compound & symmetry & case & functional & remark & result \\
\hline
amorphous Ga2O3 & - & O atom (bonded to 3 Ga; 2.79 Å from the defect) (the higher in coupling of 2 such) at an O vacancy holding one H (charge +1; as H on metal; the missing O was bonded to 3 Ga; nearest metals Ga at 1.9 Å, Ga at 2.2 Å, Ga at 2.2 Å, Ga at 3.2 Å and Ga at 3.4 Å) & LAK on r2SCAN geometries & such values missed their lab check; a learned potential made the glass & ¹⁷O quadrupole coupling constant (C_Q) 6.10 MHz \\
Mo$_{2}$C & Pbcn & platinum atom occupying a molybdenum lattice site & r2SCAN & - & q$_{Bader}$(Pt) -0.40 e; atomic magnetic moment of platinum 0 μ_B; Ω$_{rel}$ 0.6 Å³; shortest Pt-C interatomic distance 2.11 Å \\
Si(100)-(2×1), with one H on each dimer atom & - & reaction Si-H* + SiH2(NEt2)2 → Si-NEt2* + SiH3(NEt2) (ligand's swap with surface hydrogen), 1.18 nm² cell & r2SCAN+rVV10 & - & ZPE contribution to the adsorption energy of the intact reactant 0.00 eV; zero-point energy correction to the reaction energy (separated reactants to separated products) -0.02 eV \\
shorted Mo(110)/w-Al$_{0.67}$Sc$_{0.33}$N(0001)/Al(111) stack, listed bottom/film/top & - & 8 cation planes thick, ordered alloy with zigzag chains of the rarer cation, bcc Mo and fcc Al strained to fit the film, abrupt single-domain model, polarized away from the top interface & PBEsol with a finer k-mesh on r2SCAN+rVV10 geometries & the same calculation in HSE06 missed its lab check; an electrode reconstructed & electron Schottky barrier height with polarization pointing away from the interface 0.78 eV; Schottky barrier for electrons Φ$_{Bn}$ (P toward the contact) 1.20 eV; φ$_{Bp}$ at the interface where P points from the electrode into the film 2.14 eV; p-type Schottky barrier with polarisation pointing towards the interface 1.72 eV \\
gaseous Pt(CO)2(SMe2) & - & name: dicarbonyl(dimethyl sulfide)platinum & binary-encounter-Bethe (BEB) theory on G0W0 levels//ωB97X-D3(BJ) & not checked against measurements & maximum total EI cross section 23.9 Å²; electron energy at which the ionization cross section peaks 76 eV \\
an O vacancy with 2 N in place of 2 O beside it near the interface of amorphous Al2O3 on amorphous SiO2 & - & 1.2 Å into the amorphous Al2O3 from interface 1 & TASK & one site in one model; one charge is only metastable; the glass itself may hold the carrier; the same calculation in HSE06 missed its lab check & Fermi level above the amorphous Al$_{2}$O$_{3}$ VBM at which charge states +3 and +2 have equal formation energy -0.87 eV \\
alpha-quartz SiO2 & P3221 & Al on Si's site next to Zr on Si's site, charge 0, spin 1/2, about C1 symmetry, nucleus: Zr with 4 O at 1.90 to 2.03 Å, part of the defect, 2.03 Å from the atom with the most spin & r2SCAN on HSE06 geometries & HSE06, which gave the structure, may spread the hole too far; the isotropic part lacks core polarization; in a test radical the isotropic part was over 25% off the all-electron value & anisotropic component (A∥ − A$_{iso}$)/2 of the ⁹¹Zr hyperfine tensor -6.09 MHz \\
elementary step *CH$_{3}$CHNCH$_{3}$ → *CH$_{3}$CNCH$_{3}$ + *H on the Ni/Si-terminated (010) facet of NiSi in the cell setting with b < a < c & - & - & rev-vdW-DF2 & this method missed its lab check & activation energy from the adsorbed reactant 0.73 eV; TS energy vs. gas-phase reactant -1.49 eV \\
a-Ga-Zn-O (cation ratio Ga:Zn = 2:1) & - & O atom (bonded to 3 Ga at 1.85 to 1.95 Å), defect-free, quenched sample 7 & LAK on r2SCAN geometries & such values missed their lab check; a learned potential made the glass & ¹⁷O quadrupole coupling constant (C_Q) 4.98 MHz \\
amorphous InGaZnO_x (In/Ga/Zn molar ratio 1/4/1) & - & Ga atom (bonded to 5 O; 3.58 Å from the defect) at an O vacancy holding two H (charge 0; as two H on metals; the missing O was bonded to 1 In, 1 Ga and 1 Zn; nearest metals Ga at 1.7 Å, Zn at 2.1 Å, In at 2.3 Å, Ga at 3.3 Å and Ga at 3.7 Å) & HSE06 on r2SCAN geometries & such values missed their lab check; a learned potential made the glass & C_Q(⁷¹Ga) 15.3 MHz \\
V_Si near the SiO$_{2}$/Si$_{0.5}$Ge$_{0.5}$(001) interface (Si$_{0.5}$Ge$_{0.5}$ pseudomorphic to Si) & - & 7.9 Å into the Si0.5Ge0.5 from interface 1, at a site bonded to 2 Ge + 2 Si & HSE06 & one site in one model; one charge is only metastable; the defect moves or rebonds away from this site; this method missed its lab check & Fermi level position above the Si$_{0.5}$Ge$_{0.5}$ VBM where the stable charge state changes between -2 and -3 1.03 eV; depth of the (-2/-3) level below the Si$_{0.5}$Ge$_{0.5}$ conduction band minimum -0.30 eV; Fermi level above the amorphous SiO$_{2}$ VBM at which charge states -2 and -3 have equal formation energy 5.00 eV; (-2/-3) charge transition level below the CBM of amorphous SiO$_{2}$ 2.47 eV \\
wurtzite AlN & P6$_{3}$mc & nickel atom occupying an aluminum lattice site, charge -1, spin 1, about Cs symmetry, nucleus: Al with 4 N at 1.86 to 1.90 Å, 3.04 Å from the atom with the most spin & HSE06 & - & aluminum-27 nuclear quadrupole coupling eQV_zz/h -2.42 MHz; asymmetry of the EFG tensor 0.31; spin density integrated over the atom's Voronoi cell 0.002 electrons; local s-channel spin population (PAW-sphere projection) 0.001 electrons; d contribution to the site's PAW-sphere spin magnetisation 0.001 electrons \\
amorphous In-Ga-Zn oxide (In:Ga:Zn = 3:1:2) & - & O atom (neighbours Ga at 1.94 Å (which has 4 O), In at 2.22 Å (5 O), In at 2.22 Å (5 O), In at 2.30 Å (6 O); 1.67 Å from the defect) at an O vacancy (charge +2; the missing O was bonded to 2 In, 1 Ga and 1 Zn; nearest metals In at 2.0 Å, Ga at 2.1 Å, In at 2.6 Å, Zn at 2.8 Å and Zn at 3.2 Å), 1 eV broadening, energy scale calibrated to ZnO's measured peak & r2SCAN with half a core hole & such values missed their lab check; a learned potential made the glass; includes a lasting rearrangement of the glass & onset energy of the oxygen K-edge NEXAFS spectrum at the 0.25 Mb level 531.90 eV; O K-edge absorption centroid position in the 528–548 eV window 538.17 eV; location of the 1st of 3 maxima in the O K-edge absorption cross-section 534.4 eV; energy of the 2nd of 3 peaks in the O K-edge XANES 537.0 eV; O K-edge XANES peak position (peak 3 of 3) 539.4 eV \\
H interstitial in amorphous Ga-Zn-O (Ga:Zn = 5:1) & - & 174-atom sample no. 5 & HISS + transition-state theory with r2SCAN prefactors & a learned potential made the glass; the activation energy is too high, to judge by measurements & log₁₀(D₀ / cm² s⁻¹) for charge state +1, 100–400 °C -1.8 \\
splitting of CHCHCHCHCH* into CHCHCHCH* and CH* on the Ni$_{2}$Al$_{3}$(10-11) surface with aluminum as the outermost layer & - & - & harmonic transition-state theory on optB88-vdW//rev-vdW-DF2 & the same calculation in rev-vdW-DF2 missed its lab check on barriers & log10 k$_{f}$(200 °C) in s⁻¹ 4.6; log10 k$_{f}$(300 °C) in s⁻¹ 6.1; log10 k$_{f}$(400 °C) in s⁻¹ 7.3; base-10 logarithm of the per-site reverse rate constant in s⁻¹ at 300 °C and unit coverages -0.4 \\
amorphous In-Ga-Zn oxide (In:Ga:Zn = 2:3:1) & - & interstitial H (charge -1; with two electrons trapped on metals) & r2SCAN & not checked against measurements; a learned potential made the glass; without the cell's charged background, about 0.2 eV higher per unit of positive charge; with the core hole its sign may differ; some sites may ionize in a larger cell; some sites aren't minima in HSE06; some sites include a lasting rearrangement of the glass; most sites are probably less stable than at charge +1 & average over 34 defect sites of the mean initial-state O 1s core-level binding-energy shift of non-hydroxyl O atoms within 4 Å of the defect, relative to the same atoms without the defect -0.07 eV; initial-state O 1s core-level shift (CLS) in binding energy, averaged over non-OH O within a 4 Å radius of the defect versus the same atoms in the pristine host, lowest among 34 defect sites -0.34 eV; initial-state O 1s BE shift (avg. over non-OH O within 4 Å of the defect vs. same atoms without it, max. of 34 sites) 0.15 eV \\